Computed values

| compound | space group | case | method | result |
|---|---|---|---|---|
| PdMgSm$_2$O$_6$ | P2$_1$/c | Li$_{Mg}$ center | the study of a defect (r2SCAN, against HSE06's band edges, with one trapped carrier's self-interaction removed) | defect formation energy E$_f$ (E$_F$ at midgap, most favorable chemical potentials) 0.25 eV |
| Hg2CdTe2Se | Cmc21 | interstitial Cl | the study of a defect (r2SCAN+rVV10, against HSE06's band edges) | defect formation energy E$_f$ (E$_F$ at midgap, most favorable chemical potentials) 1.06 eV; formation energy of the interstitial with the Fermi level at midgap, referenced to the pure element -0.45 eV |
| Te$_7$O$_6$F$_{30}$ | R-3 | Sb$_{Te}$ center | the study of a defect (r2SCAN+rVV10, against HSE06's band edges, with one trapped carrier's self-interaction removed) | defect formation energy E$_f$ (E$_F$ at midgap, most favorable chemical potentials) 1.07 eV |
| 8H-SiC | - | Rh$_{Si}$ center | the study of a defect (r2SCAN, against HSE06's band edges) | defect formation energy E$_f$ (E$_F$ at midgap, most favorable chemical potentials) 4.47 eV |
| MoY$_2$O$_6$ | C2/c | Se$_{i}$ center | the study of a defect (r2SCAN, against HSE06's band edges) | defect formation energy E$_f$ (E$_F$ at midgap, most favorable chemical potentials) 3.88 eV; formation energy of the interstitial with the Fermi level at midgap, referenced to the pure element 3.88 eV |
| ZrMoO5 | C2/c | interstitial Cl | the study of a defect (r2SCAN, against HSE06's band edges) | defect formation energy E$_f$ (E$_F$ at midgap, most favorable chemical potentials) 1.65 eV; formation energy of the interstitial with the Fermi level at midgap, referenced to the pure element 0.45 eV |
| Al$_3$InN$_4$ | Cm | Cr$_{Al}$ center | the study of a defect (r2SCAN, against HSE06's band edges) | defect formation energy E$_f$ (E$_F$ at midgap, most favorable chemical potentials) 0.97 eV |
| Ag3SbS4 | Pmn21 | interstitial Cu | the study of a defect (r2SCAN, against HSE06's band edges) | defect formation energy E$_f$ (E$_F$ at midgap, most favorable chemical potentials) 0.72 eV; formation energy of the interstitial with the Fermi level at midgap, referenced to the pure element 0.12 eV |
| 9R perovskite BaSiO$_3$ | - | Ni$_{Si}$ center | the study of a defect (r2SCAN, against HSE06's band edges) | defect formation energy E$_f$ (E$_F$ at midgap, most favorable chemical potentials) -3.22 eV |
| LiNbO3-type ZnSnO3 | R3c | interstitial F | the study of a defect (r2SCAN, against HSE06's band edges) | defect formation energy E$_f$ (E$_F$ at midgap, most favorable chemical potentials) 3.12 eV; interstitial incorporation energy of fluorine from its elemental phase, with the Fermi level at the centre of the band gap 0.32 eV |
| SnBa$_3$O$_4$ | Pmn2$_1$ | H$_{i}$ center | the study of a defect (r2SCAN, against HSE06's band edges) | defect formation energy E$_f$ (E$_F$ at midgap, most favorable chemical potentials) 0.17 eV |
| CdHgSeS | R3m | Al$_{i}$ center | the study of a defect (r2SCAN, against HSE06's band edges) | defect formation energy E$_f$ (E$_F$ at midgap, most favorable chemical potentials) 0.53 eV; formation energy of the interstitial with the Fermi level at midgap, referenced to the pure element -1.81 eV |
| GaCdON | Pca2$_1$ | vanadium substituting for gallium | the study of a defect (r2SCAN, against HSE06's band edges) | defect formation energy E$_f$ (E$_F$ at midgap, most favorable chemical potentials) -1.30 eV |
| rock-salt MgS | Fm-3m | Ag on Mg's site | the study of a defect (r2SCAN, against HSE06's band edges, with one trapped carrier's self-interaction removed) | defect formation energy E$_f$ (E$_F$ at midgap, most favorable chemical potentials) 0.16 eV |
| ZnCd$_7$Te$_8$ | F-43m | Li$_{Zn}$ center | the study of a defect (r2SCAN+rVV10, against HSE06's band edges) | defect formation energy E$_f$ (E$_F$ at midgap, most favorable chemical potentials) 0.00 eV; defect formation energy E$_f$ (most stable site, E$_F$ at mid-gap, growth conditions favoring the defect) 0.00 eV |
| Sn$_2$Ag$_3$Ge$_3$P$_6$ | I-43m | Zn$_{i}$ center | the study of a defect (r2SCAN, against HSE06's band edges) | defect formation energy E$_f$ (E$_F$ at midgap, most favorable chemical potentials) 2.80 eV |
| β-SiB$_3$ | - | Mn$_{i}$ center | the study of a defect (r2SCAN, against HSE06's band edges) | defect formation energy E$_f$ (E$_F$ at midgap, most favorable chemical potentials) 1.59 eV; formation energy of the interstitial with the Fermi level at midgap, referenced to the pure element 0.64 eV |
| beta-Ga$_2$O$_3$ | - | Mn$_{Ga}$ center | the study of a defect (r2SCAN, against HSE06's band edges) | defect formation energy E$_f$ (E$_F$ at midgap, most favorable chemical potentials) -0.37 eV |
| BeZn$_3$S$_4$ | R3m | Cu$_{Zn}$ center | the study of a defect (r2SCAN, against HSE06's band edges, with one trapped carrier's self-interaction removed) | defect formation energy E$_f$ (E$_F$ at midgap, most favorable chemical potentials) -0.26 eV |
| rock-salt MgSe | Fm-3m | In on Mg's site | the study of a defect (r2SCAN, against HSE06's band edges, with one trapped carrier's self-interaction removed) | defect formation energy E$_f$ (E$_F$ at midgap, most favorable chemical potentials) 0.38 eV |
| Cu6Zn3Sn3Se4S8 | Cm | Ni on Cu's site | the study of a defect (r2SCAN, against HSE06's band edges) | defect formation energy E$_f$ (E$_F$ at midgap, most favorable chemical potentials) 0.50 eV |
| Sr6Si2O | P21/c | interstitial H | the study of a defect (r2SCAN, against HSE06's band edges) | defect formation energy E$_f$ (E$_F$ at midgap, most favorable chemical potentials) -0.08 eV |
| Sn$_2$Be$_2$AsP$_3$ | C2 | N$_{P}$ center | the study of a defect (r2SCAN, against HSE06's band edges) | defect formation energy E$_f$ (E$_F$ at midgap, most favorable chemical potentials) 2.52 eV; defect formation energy E$_f$ (most stable site, E$_F$ at mid-gap, growth conditions favoring the defect) 2.52 eV |
| Sn$_2$ZrO$_6$ | P-31m | Zn$_{i}$ center | the study of a defect (r2SCAN, against HSE06's band edges, with one trapped carrier's self-interaction removed) | defect formation energy E$_f$ (E$_F$ at midgap, most favorable chemical potentials) -0.71 eV; formation energy of the interstitial with the Fermi level at midgap, referenced to the pure element -1.17 eV |